DFT results

When the reaction O-H* + ZnEt2 → O-ZnEt* + C2H6 (first ligand exchange) on monoclinic HfO2(-111) with a hydroxylated surface: terminal OH 2.3 nm⁻², bridging OH 2.3 nm⁻², H2O 2.3 nm⁻² (1.31 nm² supercell) is calculated with r2SCAN+rVV10 (remark: other bonds change too), the d_Zn-O (new bond, final state) is 1.87 Å.